Within r2SCAN meta-GGA, a (0001) slab of In₃SnO₆ (R-3, no. 148) is found to have a γ_surf of 0.45 J m⁻². Within r²SCAN+U+rVV10, LuCuO₃ (Pnma, no. 62) is found to have a net spin moment of 0.00 μ_B/atom. Pd8AuTe2 (C2/m) was studied in r2SCAN meta-GGA, where its formation energy per atom equals -0.22 eV/atom. Within Boltzmann equation in r²SCAN+U, LiMnVO₄ (Cmcm, no. 63) (remark: without scattering by spins) is found to have a lattice thermal conductivity anisotropy κ_max/κ_min at 300 K (r2SCAN+U, BTE) of 1.26, a r2SCAN+U BTE phonon thermal conductivity κph in the direction of poorest heat conduction at 300 K of 5.54 W/(m·K), an average lattice thermal conductivity at 300 K from the Boltzmann transport equation with r2SCAN+U of 6.19 W/(m·K) and a κl,avg at T = 300 K and grain size d = 50 nm from r²SCAN+U of 4.0 W/(m·K). Within HSE06 hybrid DFT, ScInS₃ (Cmc2₁, no. 36) is found to have a theoretical minimum direct energy gap of 2.78 eV and a theoretical band gap in the presence of spin-orbit coupling of 2.67 eV. Within PBEsol with the coupling to phonons, B2 YCd is found to have a γ of 7.49 mJ/(mol K²). Within r2SCAN meta-GGA, a (101) slab of AgPN₂ (I-42d, no. 122) (remark: may be polar) is found to have a γ_surf of 1.56 J m⁻². Within r²SCANh, Li₄Ca₂MgSi₂N₆ (C2/m, no. 12) is found to have a net spin moment of 0.00 μ_B/atom.